When Ru4IrNi3 in Fmm2 (-3% biaxial strain in the (010) plane, other dimensions held) is calculated with DFT-PBE, the calculated E_gap is 0.00 eV.
When K1 La1 O6 Zr2 in No. 121 (at a pressure of 1.5 GPa) is calculated with DFT (LDA), the cell parameter a is 5.639 Å, the unit-cell edge length c is 8.315 Å, the calculated density is 5.733 g/cc, the mean NN distance is 2.167 Å, the shortest center-to-vertex distance in the La coordination polyhedron is 2.399 Å and the distance from lanthanum to the furthest atom in its first coordination sphere is 2.399 Å.